Computed values

AgGe2Te3 in Immm, (010) surface | r2SCAN+rVV10 | surface energy per unit area: 0.4 J/m2
Y6Te2S in P2_1/c, No. 14, (13-1) surface plane | r2SCAN | surface energy per unit area: 0.9 J/m2
Ta7W5 in P4/mmm, (110) surface | r2SCAN | surface energy per unit area: 2.9 J/m2
dicobalt nitride in Pnnm, No. 58, (211) surface plane | r2SCAN | surface energy per unit area: 1.4 J/m2